DFT results

r²SCAN run on Co13Ni3 in Amm2 finished: ⟨q_Bader⟩(Co) = 0.04 e, ⟨q_Bader⟩(Ni) = -0.16 e